Simulation summary

r2SCAN meta-GGA gives Ta3AlC2 MAX phase a compression modulus of 238 GPa.

r2SCAN meta-GGA predicts that zinc blende CdSe (F-43m) has a modulus of rigidity (G) of 15 GPa and a Young's modulus of 42 GPa. As measured, CdSe (F-43m) has a Young's modulus of 53 GPa (film, on GaSb (211)B substrate, nanoindentation). As measured, CdSe (P63mc) has a shear modulus of 15.3 GPa.

r2SCAN meta-GGA predicts that HfPtGa intermetallic (P-62c) has an average volume per atom of 17 A^3/atom.

HSE06 hybrid DFT predicts that LaBiF6 (lanthanum bismuth fluoride) (Amm2) has a calculated lowest direct bandgap of 6.74 eV.

r2SCAN+U predicts that Mn3GeO6 (R3) has a calculated energy band gap of 1.2 eV.

r2SCAN meta-GGA predicts that Pt5B2 (platinum boride) (C2/c) has a modulus of rigidity (G) of 34 GPa and a Young's modulus of 98 GPa.

r2SCAN+rVV10 gives brucite Mg(OH)2 (P-3m1) an E_exf of 35.2 meV/Å^2 and an exfoliation energy E_exf (dispersion term omitted) of 21.5 meV/Å^2.

G0W0@r2SCAN (with r2SCAN's spin-orbit coupling added) predicts that AgMgGaTe3 (silver magnesium gallium telluride) (Cc) has a calculated smallest direct gap from G0W0 with spin-orbit coupling of 1.69 eV and a calculated direct QP gap minus fundamental QP gap (G_0W_0, SOC included) of 0.00 eV.

r2SCAN meta-GGA predicts that FeSbTe (P21/c) has a calculated density of 7.91 g/cm3, a ΔE vs. competing phases of 82 meV/atom, a cohesive energy Ec of 3.17 eV atom⁻¹ and a DOS at the Fermi level of 0.13 per eV per atom. Experiment gives FeSbTe (P21/c) a density of 7.97 g/cm³ (arsenopyrite type, 298 K, X-ray density).

GLLB-SC gives Sb2Te2S (R-3m) a calculated ΔEg (smallest vertical gap minus band gap, GLLB-SC) of 0.00 eV.

r2SCAN meta-GGA gives RuAl12 intermetallic (Im-3) a formation enthalpy of -0.2 eV atom⁻¹.

r2SCAN+rVV10 predicts that Rb2TcCl6 (rubidium technetium chloride) (Fm-3m) has a calculated density of 3.33 g/cm3, a ΔE vs. competing phases of -160 meV/atom and a cohesive energy Ec of 3.55 eV atom⁻¹.

r2SCAN meta-GGA predicts that EuMg2H6 (europium magnesium hydride) (P4/mmm) (remark: the magnetic order is undecided) has a magnetic moment per atom of 0.8 Bohr magnetons per atom.

r2SCAN meta-GGA predicts that BaSnTeO6 (P312) has a compression modulus of 94 GPa.

r2SCAN meta-GGA predicts that the (331) surface of C15 LaRh2 (Fd-3m) has a γ_surf of 1.6 J m⁻².

r2SCAN meta-GGA predicts that Rb2CN2 (C2/m) has a calculated density of 3.39 g/cm3, a ΔE vs. competing phases of -286 meV/atom and a cohesive energy Ec of 4.30 eV atom⁻¹.